Relaxed structures from a DFT study of Y on Zn's site in MgZn3Se4 (P-43m)

They can include metastable forms and reference structures, such as a clean host or a free molecule. Learned potentials proposed many of the starting structures, and made any amorphous part.

A periodic cell (Mg6Se24YZn17, charge +1), relaxed in r2SCAN:
48
Lattice="-5.7376 -5.7376 5.7376 -5.7376 5.7376 5.7376 -5.7376 0 -11.4751" pbc="T T T"
Se -7.346 1.308 -7.076
Zn -8.543 -2.857 -5.792
Mg -5.71 -0.064 -5.665
Zn -8.677 2.88 -5.687
Se -9.878 -4.415 -4.385
Se -7.218 -1.499 -4.234
Se -10.032 1.459 -4.243
Y -11.483 -2.858 -2.855
Zn -2.869 -0.026 -2.871
Zn -8.527 0.078 -2.887
Zn -11.477 2.88 -2.869
Zn -5.724 -2.87 -2.833
Se -7.21 -4.274 -1.469
Se -4.275 -1.454 -1.455
Se -12.924 1.457 -1.496
Se -7.171 1.508 -1.459
Se -10.01 4.262 -1.463
Se -9.862 -1.325 -1.32
Mg -5.739 0.007 0
Zn -8.598 2.874 0.007
Zn -8.532 -2.901 0.073
Mg -11.483 0.081 0.072
Se -12.916 -1.501 1.44
Se -9.993 -4.279 1.471
Se -7.183 -1.447 1.496
Se -9.99 1.508 1.499
Se -4.267 1.463 1.468
Se -7.201 4.28 1.456
Zn -2.947 -0.091 2.832
Zn -5.752 2.865 2.835
Zn -11.453 -2.875 2.854
Zn -5.763 -2.878 2.88
Zn -14.27 -0.088 2.906
Zn -8.606 0.004 2.868
Se -10.034 -1.446 4.24
Se -7.222 1.505 4.24
Se -4.263 4.244 4.234
Se -7.221 -4.281 4.264
Se -4.303 -1.503 4.295
Zn -8.687 -2.906 5.656
Mg -11.477 0.007 5.739
Mg -5.733 0.074 5.67
Zn -8.613 2.876 5.729
Mg -5.763 5.681 5.673
Se -7.35 -1.337 7.057
Se -10.039 1.507 7.194
Se -7.205 4.264 7.2
Zn -8.685 0.069 8.614

A periodic cell (Mg6Se24YZn17, charge -1), relaxed in r2SCAN:
48
Lattice="-5.7376 -5.7376 5.7376 -5.7376 5.7376 5.7376 -5.7376 0 -11.4751" pbc="T T T"
Se -7.356 1.189 -7.094
Zn -8.612 -2.795 -5.734
Mg -5.751 -0.092 -5.649
Se -9.943 -4.339 -4.317
Se -9.96 1.544 -4.289
Se -7.25 -1.477 -4.17
Zn -2.907 -0.043 -2.853
Zn -8.619 0.14 -2.896
Zn -11.435 2.864 -2.938
Y -11.637 -2.696 -2.75
Zn -5.752 2.864 -2.85
Zn -13.831 -0.468 -2.375
Se -4.314 -1.478 -1.45
Se -10.032 4.277 -1.451
Se -7.2 -4.271 -1.397
Se -7.195 1.497 -1.424
Se -12.922 1.634 -1.447
Se -9.791 -1.315 -1.278
Zn -13.68 -2.195 -0.647
Mg -11.624 -0.035 -0.038
Mg -5.773 -0.017 0.02
Mg -0.057 -0.003 -0.004
Zn -8.678 2.844 0.004
Zn -8.529 -2.885 0.113
Se -1.514 -1.486 1.441
Se -7.283 4.281 1.422
Se -10.032 -4.274 1.484
Se -10.083 1.45 1.459
Se -4.304 1.47 1.471
Se -12.959 -1.453 1.595
Se -7.196 -1.455 1.553
Zn -2.975 -0.137 2.825
Zn -5.842 2.881 2.82
Zn -5.726 -2.939 2.856
Zn -8.671 0.016 2.873
Zn -11.493 2.84 2.898
Zn -14.334 -0.003 2.955
Se -7.29 1.509 4.224
Se -4.481 4.253 4.246
Se -7.268 -4.285 4.257
Se -4.364 -1.484 4.302
Se -10.085 -1.439 4.258
Zn -8.725 -2.907 5.637
Mg -5.687 0.196 5.683
Mg -11.441 0.045 5.836
Zn -8.708 2.814 5.783
Se -7.333 -1.317 6.882
Se -9.962 1.428 7.308

A periodic cell (Mg6Se24YZn17, charge -3), relaxed in r2SCAN:
48
Lattice="-5.7376 -5.7376 5.7376 -5.7376 5.7376 5.7376 -5.7376 0 -11.4751" pbc="T T T"
Mg -5.837 0.115 -11.253
Zn -7.753 0.731 -9.455
Se -7.592 1.369 -6.933
Mg -5.618 0.113 -5.964
Zn -8.543 -2.722 -5.935
Zn -8.665 3.009 -5.56
Se -9.618 -4.348 -4.549
Se -7.085 -1.42 -4.357
Se -10.012 1.37 -4.265
Se -4.249 1.426 -4.213
Y -11.472 -3.201 -2.864
Zn -5.724 -2.845 -2.908
Zn -2.853 -0.051 -2.875
Zn -8.499 -0.007 -2.938
Zn -11.472 2.704 -2.876
Zn -9.445 -5.013 -2.041
Se -7.106 -4.24 -1.452
Se -4.215 -1.533 -1.453
Se -12.93 1.374 -1.485
Se -7.107 1.39 -1.479
Se -9.898 -1.313 -1.381
Se -10.012 3.997 -1.429
Zn -8.633 -2.95 -0.029
Mg -5.697 -0.08 0.02
Zn -8.602 2.689 -0.021
Mg -11.544 -0.053 0.098
Se -4.352 1.507 1.427
Se -7.242 4.202 1.435
Se -7.204 -1.525 1.461
Se -10.002 1.399 1.519
Se -12.972 -1.44 1.609
Zn -11.484 -2.87 2.807
Zn -5.713 -2.878 2.909
Zn -8.598 -0.088 2.857
Zn -5.735 2.893 2.893
Se -4.231 -1.439 4.104
Se -7.205 -4.308 4.208
Se -7.188 1.39 4.196
Se -9.998 -1.516 4.257
Se -4.377 4.32 4.344
Mg -5.654 -0.062 5.628
Zn -8.568 -2.932 5.739
Mg -11.502 -0.079 5.705
Zn -8.586 2.683 5.727
Se -7.297 -1.317 7.11
Se -10.084 1.391 7.193
Se -7.193 3.995 7.15
Zn -8.702 -0.006 8.659

A periodic cell (Mg6Se24YZn17, charge -2, atomic moments summing to 0.6 μB), relaxed in r2SCAN with forces of up to 0.13 eV/Å left:
48
Lattice="-5.7376 -5.7376 5.7376 -5.7376 5.7376 5.7376 -5.7376 0 -11.4751" pbc="T T T"
Se -7.445 1.123 -7.131
Zn -8.651 -2.756 -5.707
Mg -5.792 -0.061 -5.691
Se -9.976 -4.309 -4.306
Se -9.969 1.539 -4.296
Se -7.239 -1.457 -4.171
Zn -2.913 -0.049 -2.915
Zn -8.609 0.149 -2.894
Zn -11.445 2.848 -2.933
Y -11.677 -2.657 -2.673
Zn -13.614 -0.504 -2.299
Se -4.309 -1.484 -1.494
Se -7.192 -4.258 -1.387
Se -7.18 1.514 -1.438
Se -12.943 1.703 -1.403
Se -10.045 4.283 -1.443
Se -9.73 -1.297 -1.275
Zn -13.623 -2.258 -0.552
Mg -11.658 -0.097 -0.124
Mg -5.774 -0.028 -0.013
Zn -8.678 2.836 -0.007
Zn -8.513 -2.858 0.115
Se -10.097 1.426 1.42
Se -4.293 1.436 1.428
Se -7.256 4.255 1.406
Se -10.048 -4.26 1.452
Se -7.171 -1.448 1.557
Se -12.965 -1.384 1.657
Zn -5.719 -2.971 2.836
Zn -2.983 -0.203 2.783
Zn -8.664 0.028 2.845
Zn -5.769 2.877 2.818
Zn -11.493 -2.845 2.873
Zn -11.496 2.823 2.866
Zn -14.375 0.048 2.98
Se -7.255 -4.341 4.21
Se -10.058 -1.445 4.233
Se -7.263 1.506 4.194
Se -4.392 4.266 4.215
Se -4.403 -1.494 4.288
Zn -8.686 -2.942 5.592
Mg -5.724 0.156 5.713
Zn -8.691 2.807 5.737
Mg -5.747 5.715 5.705
Mg -11.422 0.03 5.811
Se -7.39 -1.351 6.848
Se -7.227 4.223 7.127
Se -9.954 1.437 7.263

A periodic cell (Mg6Se24YZn17, atomic moments summing to 0.5 μB), relaxed in r2SCAN:
48
Lattice="-5.7376 -5.7376 5.7376 -5.7376 5.7376 5.7376 -5.7376 0 -11.4751" pbc="T T T"
Se -7.39 1.069 -7.074
Zn -8.267 3.145 -5.984
Mg -11.389 0.134 -5.774
Zn -8.592 -2.877 -5.732
Mg -11.471 5.724 -5.715
Mg -5.707 -0.129 -5.633
Se -9.903 1.598 -4.347
Se -10 -4.284 -4.24
Se -7.23 -1.521 -4.198
Zn -2.892 -0.009 -2.876
Zn -8.551 0.136 -2.944
Zn -11.436 2.829 -2.905
Y -11.758 -2.7 -2.607
Se -4.283 -1.46 -1.469
Se -12.94 1.483 -1.482
Se -7.211 -4.256 -1.412
Se -7.166 1.494 -1.441
Se -10.018 4.232 -1.445
Se -9.79 -1.28 -1.335
Mg -11.535 -0.025 0.023
Mg -5.74 -0.006 0.016
Zn -8.613 2.853 0.011
Zn -8.533 -2.857 0.082
Se -10.021 -4.253 1.463
Se -7.195 -1.437 1.534
Se -10.034 1.476 1.474
Se -4.259 1.455 1.485
Se -7.231 4.275 1.463
Se -12.929 -1.402 1.612
Zn -2.979 -0.208 2.801
Zn -5.763 2.879 2.843
Zn -11.464 -2.862 2.896
Zn -5.803 -2.907 2.9
Zn -8.637 0.026 2.875
Zn -11.476 2.844 2.907
Zn -14.367 0.013 2.967
Se -7.213 1.495 4.234
Se -7.242 -4.308 4.292
Se -4.35 -1.55 4.305
Se -10.027 -1.449 4.265
Zn -8.675 -2.896 5.677
Zn -8.617 2.861 5.703
Mg -11.485 -0.005 5.757
Se -7.366 -1.258 6.999
Se -10.063 1.528 7.185
Se -7.204 4.213 7.171
Zn -8.691 0.091 8.613
Se -10.048 -1.434 9.956

A periodic cell (Mg6Se24YZn17, atomic moments summing to 0.5 μB), relaxed in r2SCAN with forces of up to 0.10 eV/Å left:
48
Lattice="-5.7376 -5.7376 5.7376 -5.7376 5.7376 5.7376 -5.7376 0 -11.4751" pbc="T T T"
Se -7.247 1.46 -7.266
Mg -5.779 0.002 -5.784
Zn -8.635 2.877 -5.795
Zn -8.622 -2.817 -5.749
Mg -11.428 -0.114 -5.632
Se -9.812 -4.544 -4.44
Se -7.19 -1.473 -4.264
Se -4.26 1.409 -4.294
Se -10.003 1.516 -4.295
Y -11.151 -2.631 -3.052
Zn -5.708 -2.847 -2.852
Zn -8.603 0.04 -2.938
Zn -2.868 -0.034 -2.87
Zn -5.699 2.828 -2.912
Zn -11.472 2.866 -2.885
Se -7.211 -4.275 -1.488
Se -12.947 1.481 -1.495
Se -7.19 1.494 -1.503
Se -10.008 4.255 -1.466
Se -4.255 -1.474 -1.448
Se -9.775 -1.254 -1.176
Mg -5.779 -0.02 -0.03
Zn -8.6 2.86 -0.011
Zn -8.51 -2.93 0.114
Mg -11.509 0.111 0.08
Se -12.882 -1.541 1.413
Se -4.327 1.444 1.434
Se -7.169 -1.467 1.524
Se -9.973 1.509 1.517
Se -7.21 4.256 1.461
Zn -2.919 -0.018 2.817
Zn -5.739 -2.879 2.896
Zn -14.238 -0.156 2.885
Zn -8.575 0.011 2.89
Zn -5.778 2.822 2.857
Se -10.046 -1.456 4.203
Se -4.271 -1.475 4.238
Se -4.313 4.242 4.217
Se -7.236 -4.273 4.272
Se -7.158 1.418 4.317
Zn -8.734 -2.898 5.668
Mg -11.483 -0.017 5.726
Zn -8.588 2.828 5.723
Mg -5.801 5.655 5.682
Se -7.478 -1.376 7.104
Se -10.062 1.498 7.18
Se -7.228 4.243 7.205
Zn -8.719 0.071 8.625

A periodic cell (Mg6Se24YZn17, atomic moments summing to 0.5 μB), relaxed in r2SCAN:
48
Lattice="-5.7376 -5.7376 5.7376 -5.7376 5.7376 5.7376 -5.7376 0 -11.4751" pbc="T T T"
Se -7.449 1.26 -7.126
Zn -8.507 -2.81 -5.833
Mg -5.634 0.095 -5.787
Zn -8.672 2.866 -5.74
Se -9.775 -4.467 -4.487
Se -7.128 -1.443 -4.322
Se -10.031 1.465 -4.293
Se -12.949 -1.533 -4.211
Se -4.241 1.386 -4.129
Zn -8.446 0.142 -2.982
Zn -5.733 -2.866 -2.86
Zn -11.463 2.852 -2.878
Zn -2.855 -0.081 -2.762
Y -11.158 -3.097 -2.606
Se -7.204 -4.296 -1.507
Se -12.924 1.452 -1.519
Se -7.142 1.524 -1.458
Se -9.987 4.24 -1.487
Se -4.29 -1.519 -1.403
Se -9.787 -1.134 -1.368
Zn -8.799 -3.035 -0.09
Mg -5.816 -0.065 0.013
Zn -8.608 2.85 0.011
Mg -11.482 0.095 0.054
Se -12.861 -1.557 1.408
Se -7.288 -1.579 1.419
Se -4.323 1.425 1.428
Se -9.979 1.483 1.519
Se -7.213 4.253 1.491
Zn -5.818 -2.915 2.846
Zn -8.574 -0.055 2.846
Zn -3.018 -0.119 2.803
Zn -11.394 -2.865 2.904
Zn -14.239 -0.13 2.859
Zn -5.753 2.814 2.852
Se -4.286 4.233 4.225
Se -7.217 -4.296 4.321
Se -4.356 -1.543 4.271
Se -9.992 -1.44 4.302
Se -7.202 1.423 4.27
Zn -8.611 2.796 5.743
Mg -5.762 5.656 5.697
Zn -8.635 -2.891 5.756
Mg -11.502 -0.002 5.753
Mg -5.772 -0.047 5.763
Se -10.032 1.446 7.224
Se -7.225 4.231 7.202
Zn -8.629 -0.02 8.59

A periodic cell (Mg6Se24YZn17, charge -1), relaxed in r2SCAN with forces of up to 0.13 eV/Å left:
48
Lattice="-5.7376 -5.7376 5.7376 -5.7376 5.7376 5.7376 -5.7376 0 -11.4751" pbc="T T T"
Se -7.556 1.332 -7.132
Zn -8.532 -2.731 -5.787
Mg -5.631 0.241 -5.826
Zn -8.708 2.956 -5.731
Se -9.805 -4.395 -4.456
Se -7.152 -1.33 -4.331
Se -10.077 1.567 -4.293
Se -4.25 1.422 -4.025
Zn -8.511 0.224 -2.965
Zn -5.785 -2.768 -2.858
Zn -11.495 2.925 -2.847
Y -11.338 -2.953 -2.676
Zn -2.904 -0.012 -2.678
Se -7.182 -4.256 -1.512
Se -12.953 1.533 -1.479
Se -9.997 4.276 -1.48
Se -9.819 -1.079 -1.424
Se -7.179 1.595 -1.44
Se -4.349 -1.455 -1.35
Zn -9.486 -3.64 -0.685
Mg -0.053 -0.009 0.007
Mg -11.446 0.137 0.029
Zn -8.641 2.899 0.03
Mg -5.918 -0.025 0.071
Se -12.866 -1.503 1.385
Se -4.394 1.5 1.446
Se -7.367 -1.492 1.479
Se -1.541 -1.434 1.503
Se -10.023 1.568 1.542
Se -7.274 4.337 1.527
Zn -3.101 -0.051 2.819
Zn -11.415 -2.815 2.914
Zn -5.922 -2.766 2.881
Zn -14.222 -0.076 2.87
Zn -8.585 0.023 2.867
Zn -5.814 2.903 2.862
Se -4.398 -1.469 4.32
Se -10.055 -1.349 4.322
Se -7.264 1.545 4.302
Se -7.251 -4.214 4.392
Zn -8.728 -2.805 5.752
Mg -11.55 0.077 5.796
Mg -5.815 0.077 5.752
Zn -8.689 2.869 5.799
Se -7.353 -1.342 7.203
Se -10.117 1.55 7.287
Zn -8.708 0.12 8.647
Se -10.077 -1.423 9.98

A periodic cell (Mg6Se24YZn17, charge -1), relaxed in r2SCAN:
48
Lattice="-5.7376 -5.7376 5.7376 -5.7376 5.7376 5.7376 -5.7376 0 -11.4751" pbc="T T T"
Se -7.379 1.155 -7.124
Mg -11.409 0.131 -5.763
Zn -8.584 -2.87 -5.724
Mg -5.78 -0.096 -5.677
Mg -11.491 5.69 -5.713
Se -9.942 -4.365 -4.283
Se -4.299 1.447 -4.258
Se -9.944 1.508 -4.295
Se -7.228 -1.521 -4.185
Zn -2.911 -0.048 -2.862
Zn -8.573 0.118 -2.915
Zn -11.426 2.784 -2.916
Zn -14.341 -0.028 -2.796
Zn -5.753 2.866 -2.845
Y -11.609 -2.687 -2.686
Se -4.306 -1.508 -1.468
Se -12.947 1.528 -1.47
Se -7.203 -4.291 -1.382
Se -7.169 1.476 -1.417
Se -10.059 4.22 -1.42
Se -9.703 -1.318 -1.27
Zn -13.54 -2.012 -0.766
Mg -11.623 -0.156 -0.046
Mg -5.762 -0.049 0.019
Zn -8.67 2.811 0.009
Zn -8.507 -2.908 0.139
Se -10.091 1.402 1.442
Se -4.276 1.415 1.473
Se -7.27 4.237 1.452
Se -7.178 -1.473 1.578
Se -12.988 -1.462 1.661
Zn -2.932 -0.199 2.838
Zn -5.784 2.842 2.824
Zn -5.756 -2.933 2.925
Zn -8.668 0.002 2.868
Zn -11.491 2.791 2.887
Zn -14.353 -0.043 3.008
Se -7.246 1.469 4.226
Se -4.402 4.276 4.208
Se -7.25 -4.329 4.288
Se -10.044 -1.472 4.27
Se -4.341 -1.539 4.324
Zn -8.695 -2.926 5.675
Zn -8.641 2.823 5.721
Mg -11.477 -0.036 5.794
Se -7.359 -1.315 6.949
Se -10.027 1.464 7.231
Se -7.223 4.183 7.173

A periodic cell (Mg6Se24YZn17, charge -1), relaxed in r2SCAN:
48
Lattice="-5.7376 -5.7376 5.7376 -5.7376 5.7376 5.7376 -5.7376 0 -11.4751" pbc="T T T"
Se -7.224 -1.417 -9.983
Se -9.977 -1.491 -7.213
Se -7.285 1.44 -7.149
Zn -8.49 -2.844 -5.769
Mg -5.739 0.028 -5.691
Zn -8.588 3.025 -5.747
Mg -11.333 -0.047 -5.556
Se -9.807 -4.482 -4.416
Se -7.105 -1.514 -4.262
Se -9.977 1.725 -4.315
Se -4.259 1.422 -4.176
Zn -9.427 -0.708 -3.704
Y -11.329 -2.667 -3.021
Zn -11.43 2.966 -2.868
Zn -2.874 -0.049 -2.811
Zn -5.804 2.791 -2.802
Se -7.298 1.437 -1.526
Se -12.859 1.457 -1.533
Se -7.191 -4.266 -1.414
Se -4.266 -1.465 -1.392
Se -9.981 4.322 -1.408
Se -9.831 -1.414 -1.134
Mg -5.845 0.044 -0.054
Zn -8.515 2.854 -0.025
Mg -11.398 0.102 0.076
Zn -8.538 -2.937 0.19
Se -12.839 -1.444 1.467
Se -4.336 1.443 1.458
Se -9.927 1.532 1.543
Se -7.193 4.281 1.508
Se -7.164 -1.443 1.55
Zn -5.743 -2.845 2.921
Zn -14.23 -0.094 2.925
Zn -8.563 0.024 2.926
Zn -2.929 0.012 2.863
Zn -5.764 2.839 2.886
Zn -11.436 2.866 2.928
Se -10.067 -1.447 4.214
Se -7.217 -4.268 4.304
Se -7.135 1.438 4.355
Zn -8.777 -2.916 5.651
Mg -5.741 5.671 5.695
Mg -11.461 -0.01 5.768
Zn -8.562 2.871 5.752
Se -7.516 -1.342 7.014
Se -10.051 1.545 7.198
Zn -8.676 0.115 8.594
Se -10.003 -1.438 9.922

A periodic cell (Mg6Se24YZn17, charge -1), relaxed in r2SCAN:
48
Lattice="-5.7376 -5.7376 5.7376 -5.7376 5.7376 5.7376 -5.7376 0 -11.4751" pbc="T T T"
Se -7.51 1.285 -7.096
Zn -8.486 -2.809 -5.872
Mg -5.591 0.059 -5.913
Zn -8.636 2.912 -5.653
Se -9.824 -4.313 -4.544
Se -7.104 -1.435 -4.356
Se -10.028 1.408 -4.291
Se -12.901 4.244 -4.293
Zn -8.454 0.067 -2.966
Zn -2.837 -0.051 -2.881
Zn -11.442 2.806 -2.873
Y -11.327 -3.004 -2.661
Zn -9.43 -4.98 -2.011
Se -4.221 -1.493 -1.466
Se -12.911 1.408 -1.53
Se -7.093 1.46 -1.501
Se -9.955 4.061 -1.459
Se -9.792 -1.189 -1.317
Zn -8.609 -2.971 -0.035
Mg -5.741 -0.069 -0.026
Zn -8.569 2.744 -0.016
Mg -11.522 0.028 0.113
Se -4.284 1.448 1.397
Se -7.191 4.23 1.433
Se -9.971 -4.309 1.526
Se -12.977 -1.472 1.471
Se -7.199 -1.504 1.472
Se -9.964 1.451 1.522
Zn -5.757 -2.918 2.834
Zn -11.484 -2.836 2.756
Zn -2.956 -0.091 2.755
Zn -5.726 2.845 2.826
Zn -11.44 2.896 2.835
Zn -8.572 -0.036 2.874
Se -7.197 -4.311 4.248
Se -10.01 -1.485 4.219
Se -4.296 -1.518 4.197
Se -7.175 1.458 4.247
Se -4.268 4.229 4.222
Se -12.82 1.496 4.265
Zn -8.639 -2.897 5.643
Mg -11.46 -0.033 5.709
Mg -5.725 -0.034 5.684
Zn -8.574 2.835 5.725
Se -7.277 -1.457 7.106
Se -10.003 1.451 7.179
Zn -8.632 -0.01 8.581
Mg -11.436 -0.026 11.425

A periodic cell (Mg6Se24YZn17, atomic moments summing to 0.5 μB), relaxed in r2SCAN:
48
Lattice="-5.7376 -5.7376 5.7376 -5.7376 5.7376 5.7376 -5.7376 0 -11.4751" pbc="T T T"
Se -7.237 1.475 -7.262
Mg -5.779 -0.002 -5.774
Zn -8.634 2.869 -5.778
Zn -8.665 -2.807 -5.72
Mg -11.411 -0.134 -5.615
Se -9.84 -4.548 -4.413
Se -7.19 -1.476 -4.255
Se -4.261 1.411 -4.286
Se -10.003 1.507 -4.272
Y -11.197 -2.61 -3.067
Zn -8.579 0.048 -2.921
Zn -2.87 -0.025 -2.857
Zn -11.478 2.861 -2.868
Zn -5.721 -2.861 -2.835
Se -7.214 -4.283 -1.474
Se -12.965 1.493 -1.465
Se -7.177 1.493 -1.484
Se -4.261 -1.471 -1.443
Se -10.012 4.245 -1.447
Se -9.79 -1.259 -1.192
Mg -5.768 -0.018 -0.013
Zn -8.592 2.858 0
Zn -8.515 -2.923 0.11
Mg -11.507 0.114 0.088
Se -12.888 -1.532 1.422
Se -7.194 -1.448 1.522
Se -4.326 1.446 1.456
Se -9.977 1.511 1.524
Se -7.209 4.258 1.477
Zn -11.436 -2.906 2.83
Zn -2.897 -0.011 2.825
Zn -5.772 -2.852 2.905
Zn -14.251 -0.159 2.899
Zn -8.568 0.042 2.912
Zn -5.779 2.831 2.873
Se -4.271 -1.466 4.225
Se -10.051 -1.444 4.203
Se -4.308 4.242 4.238
Se -7.239 -4.263 4.289
Se -7.15 1.426 4.346
Zn -8.759 -2.899 5.672
Mg -11.486 -0.02 5.737
Zn -8.602 2.839 5.738
Mg -5.808 5.645 5.687
Se -7.528 -1.346 7.097
Se -10.088 1.514 7.195
Se -7.224 4.237 7.212
Zn -8.745 0.102 8.65

A periodic cell (Mg12Se48YZn35, charge +1), relaxed in r2SCAN:
96
Lattice="5.7376 11.4751 5.7376 5.7376 5.7376 -11.4751 -5.7376 11.4751 -5.7376" pbc="T T T"
Se 4.243 12.963 -12.964
Se 1.464 15.749 -12.946
Zn 2.865 14.347 -11.474
Mg 0.016 17.137 -11.391
Zn 2.949 20.051 -11.392
Se 4.136 10.136 -10.135
Se 1.441 12.969 -10.022
Se -1.499 15.713 -9.97
Se 4.267 15.738 -10.011
Se 1.472 18.678 -9.999
Se 7.207 18.675 -10.002
Se 4.296 21.495 -9.976
Y 5.742 8.595 -8.596
Zn 2.789 11.546 -8.579
Zn 0.002 14.346 -8.597
Zn 5.731 14.345 -8.609
Zn 2.877 17.195 -8.603
Zn -0.001 20.073 -8.591
Zn 5.735 20.059 -8.603
Zn 2.872 22.952 -8.589
Zn 5.733 25.807 -8.605
Se 1.47 9.995 -7.207
Se -1.437 12.918 -7.232
Se 4.266 12.941 -7.205
Se 1.472 15.736 -7.207
Se 7.201 15.738 -7.209
Se 4.27 18.668 -7.21
Se 1.47 21.474 -7.209
Se 7.182 21.488 -7.229
Se 4.268 24.427 -7.196
Se 4.126 7.06 -7.061
Se 7.35 10.148 -7.067
Zn -2.785 14.364 -5.817
Zn 8.53 20.046 -5.812
Zn 2.788 8.625 -5.653
Mg 0.014 11.473 -5.734
Mg 5.718 11.546 -5.659
Zn 2.86 14.342 -5.731
Zn 8.598 14.348 -5.743
Mg 0.01 17.208 -5.743
Mg 5.727 17.196 -5.739
Zn 2.871 20.069 -5.749
Mg 5.727 22.945 -5.739
Se -4.121 12.801 -4.404
Se -1.435 9.977 -4.289
Se 4.266 9.998 -4.262
Se 1.471 12.937 -4.266
Se -1.462 15.74 -4.268
Se 4.263 15.733 -4.266
Se 10.007 15.746 -4.265
Se 1.476 18.669 -4.282
Se 7.198 18.674 -4.27
Se 4.273 21.466 -4.28
Se 1.437 7.185 -4.231
Se 7.222 12.975 -4.234
Zn 2.865 5.732 -2.853
Zn 0.001 8.608 -2.856
Zn 2.857 11.466 -2.858
Zn 0.015 14.339 -2.869
Zn 5.707 14.335 -2.852
Zn 8.521 17.125 -2.891
Zn 2.861 17.201 -2.874
Zn -2.779 17.294 -2.893
Zn 0.02 20.076 -2.897
Zn 5.722 20.074 -2.868
Zn 2.876 22.937 -2.89
Zn -2.779 11.39 -2.836
Se 1.464 4.257 -1.462
Se 4.269 7.197 -1.463
Se 1.468 9.998 -1.465
Se -1.457 12.939 -1.461
Se 4.256 12.926 -1.463
Se 1.47 15.736 -1.471
Se -1.428 18.715 -1.454
Se 4.27 18.666 -1.476
Se 1.498 21.453 -1.502
Se 7.167 15.715 -1.442
Mg 0.02 5.806 -0.064
Mg -0.012 22.874 -0.074
Zn 2.877 8.607 -0.006
Mg 0.013 11.464 0.01
Mg 5.735 11.463 -0.003
Zn 2.861 14.331 -0.004
Zn 8.591 14.326 0.012
Mg 0.017 17.208 0.002
Mg 5.716 17.208 0.013
Zn 2.877 20.062 -0.01
Se 1.473 7.207 1.471
Se 4.273 9.997 1.466
Se 7.195 12.929 1.476
Se 4.26 15.727 1.473
Se 1.47 18.688 1.468
Zn 2.865 11.457 2.858
Zn 5.733 14.335 2.862
Zn 2.864 17.204 2.854
Se 4.264 12.933 4.266

A periodic cell (Mg6Se24YZn17, charge +1), relaxed in HSE06 with forces of up to 0.12 eV/Å left:
48
Lattice="-5.7376 -5.7376 5.7376 -5.7376 5.7376 5.7376 -5.7376 0 -11.4751" pbc="T T T"
Se -7.33 1.315 -7.077
Zn -8.543 -2.856 -5.791
Mg -5.713 -0.072 -5.668
Zn -8.676 2.882 -5.685
Se -9.895 -4.411 -4.387
Se -7.219 -1.496 -4.234
Se -10.034 1.453 -4.246
Y -11.481 -2.856 -2.858
Zn -2.87 -0.02 -2.87
Zn -8.53 0.074 -2.88
Zn -11.478 2.881 -2.867
Zn -5.726 -2.868 -2.83
Se -7.209 -4.278 -1.462
Se -4.275 -1.452 -1.456
Se -12.921 1.452 -1.49
Se -7.169 1.504 -1.459
Se -10.009 4.267 -1.466
Se -9.877 -1.337 -1.329
Mg -5.741 0.002 0
Zn -8.598 2.877 0.004
Zn -8.531 -2.897 0.075
Mg -11.48 0.074 0.07
Se -12.916 -1.498 1.439
Se -9.999 -4.282 1.461
Se -7.184 -1.446 1.497
Se -9.996 1.508 1.494
Se -4.269 1.46 1.463
Se -7.202 4.284 1.455
Zn -2.945 -0.085 2.835
Zn -5.75 2.87 2.831
Zn -11.451 -2.873 2.852
Zn -5.763 -2.876 2.881
Zn -14.273 -0.081 2.901
Zn -8.606 0.01 2.868
Se -10.031 -1.444 4.239
Se -7.217 1.506 4.244
Se -4.26 4.244 4.236
Se -7.215 -4.284 4.272
Se -4.302 -1.501 4.298
Zn -8.685 -2.901 5.656
Mg -11.474 0.002 5.738
Mg -5.736 0.069 5.67
Zn -8.615 2.878 5.731
Mg -5.763 5.672 5.673
Se -7.337 -1.343 7.066
Se -10.043 1.503 7.193
Se -7.205 4.266 7.203
Zn -8.683 0.071 8.613

A periodic cell (Mg6Se24YZn17, net moment 1 μB), relaxed in HSE06:
48
Lattice="-5.7376 -5.7376 5.7376 -5.7376 5.7376 5.7376 -5.7376 0 -11.4751" pbc="T T T"
Se -7.378 1.081 -7.072
Zn -8.272 3.149 -5.988
Mg -11.388 0.138 -5.769
Zn -8.594 -2.886 -5.725
Mg -11.473 5.725 -5.711
Mg -5.706 -0.131 -5.631
Se -9.898 1.6 -4.36
Se -10.015 -4.28 -4.232
Se -7.233 -1.516 -4.2
Zn -2.895 -0.012 -2.873
Zn -8.556 0.142 -2.946
Zn -11.432 2.821 -2.906
Y -11.745 -2.704 -2.611
Se -4.292 -1.461 -1.464
Se -12.939 1.481 -1.48
Se -7.213 -4.261 -1.408
Se -7.163 1.491 -1.442
Se -10.023 4.232 -1.444
Se -9.798 -1.279 -1.34
Mg -11.547 -0.033 0.014
Mg -5.74 -0.003 0.016
Zn -8.618 2.844 0.009
Zn -8.541 -2.855 0.081
Se -10.025 -4.257 1.465
Se -7.188 -1.435 1.525
Se -10.047 1.466 1.465
Se -4.264 1.456 1.484
Se -7.231 4.275 1.457
Se -12.932 -1.405 1.605
Zn -2.98 -0.199 2.806
Zn -5.761 2.882 2.846
Zn -11.463 -2.855 2.898
Zn -5.795 -2.899 2.9
Zn -8.633 0.029 2.865
Zn -11.48 2.84 2.906
Zn -14.374 0.013 2.962
Se -7.21 1.488 4.238
Se -7.234 -4.31 4.291
Se -4.348 -1.541 4.32
Se -10.022 -1.438 4.268
Zn -8.671 -2.895 5.678
Zn -8.615 2.863 5.704
Mg -11.485 -0.006 5.758
Se -7.35 -1.265 6.997
Se -10.058 1.52 7.186
Se -7.2 4.215 7.176
Zn -8.677 0.083 8.612
Se -10.05 -1.427 9.962
